formula; system; functional; remark; result
polar o-HfO2 with 12.5% of the cations replaced by La and 3.12% of the O sites left vacant as compensation; zero external stress, one Hf28La4O62 SQS supercell, one domain, index 1 for the long axis and 3 for the polar axis, pointing along P relative to fluorite; r²SCAN; not checked against measurements; "elastic modulus C11 285 GPa; elastic modulus C22 359 GPa; elastic modulus C33 358 GPa; elastic modulus C23 130 GPa; elastic modulus C13 113 GPa; elastic modulus C12 114 GPa"
polar orthorhombic (Pca21) HfO2 with Al on 6.25% of the cation sites and compensating vacancies on 1.56% of the O sites; (001) film at -1% biaxial strain, one quasi-random Hf30Al2O63 cell, single domain, axis 1 the long one and 3 along the polarization as counted from fluorite; r²SCAN; not checked against measurements; "elastic modulus C11 359 GPa; elastic modulus C22 406 GPa; elastic modulus C33 422 GPa; elastic modulus C23 141 GPa; elastic modulus C13 102 GPa; elastic modulus C12 149 GPa"
polar orthorhombic (Pca21) Hf0.5Zr0.5O2 with Pb on 9.38% of the cation sites and compensating vacancies on 4.69% of the O sites; stress-free, one quasi-random Zr15Hf14Pb3O61 cell, single domain, axis 1 the long one and 3 along the polarization as counted from fluorite; r2SCAN+rVV10; not checked against measurements; "elastic modulus C11 314 GPa; elastic modulus C22 297 GPa; elastic modulus C33 318 GPa; elastic modulus C23 95 GPa; elastic modulus C13 90 GPa; elastic modulus C12 108 GPa"
polar orthorhombic (Pca21) ZrO2; (101) film at -1% biaxial strain, single domain, axis 1 the long one and 3 along the polarization as counted from fluorite; r2SCAN+rVV10; not checked against measurements; "elastic modulus C11 401 GPa; elastic modulus C22 383 GPa; elastic modulus C33 374 GPa; elastic modulus C23 128 GPa; elastic modulus C13 120 GPa; elastic modulus C12 164 GPa"
w-Al0.67Sc0.33N:Ga with Ga at 8.33% of cation sites; (0001) thin film under -2% biaxial strain, one quasirandom Al28Sc16Ga4N48 supercell, monodomain state; r2SCAN+rVV10; not checked against measurements; "elastic modulus C11 326 GPa; elastic modulus C12 164 GPa; elastic modulus C13 138 GPa; elastic modulus C33 266 GPa; elastic modulus C44 84 GPa"
ZrO2 (polar orthorhombic, Pca2_1) co-doped with La on 3.12% and Y on 3.12% of cation sites, with charge-compensating vacancies on 1.56% of the O sublattice; zero external stress, one Zr30LaYO63 SQS supercell, one domain, index 1 for the long axis and 3 for the polar axis, pointing along P relative to fluorite; r²SCAN; not checked against measurements; "elastic modulus C11 337 GPa; elastic modulus C22 357 GPa; elastic modulus C33 359 GPa; elastic modulus C23 117 GPa; elastic modulus C13 101 GPa; elastic modulus C12 129 GPa"
Zr-substituted wurtzite Al0.75Sc0.25N (cation-site fraction 6.25%) with compensating cation vacancies (cation-site fraction 2.08%); (0001) thin film under 0% biaxial strain, one quasirandom Al32Sc12Zr3N48 supercell, monodomain state; LDA; not checked against measurements; "elastic modulus C11 300 GPa; elastic modulus C12 161 GPa; elastic modulus C13 134 GPa; elastic modulus C33 201 GPa; elastic modulus C44 104 GPa"
polar o-HfO2 with 6.25% of the cations replaced by Er and 1.56% of the O sites left vacant as compensation; single-domain (111) epitaxial film at -2% in-plane biaxial strain, single Hf30Er2O63 SQS, 1 ∥ long axis, 3 ∥ polarization defined relative to the fluorite phase; GGA-PBEsol; not checked against measurements; "elastic modulus C11 412 GPa; elastic modulus C22 396 GPa; elastic modulus C33 388 GPa; elastic modulus C23 140 GPa; elastic modulus C13 142 GPa; elastic modulus C12 177 GPa"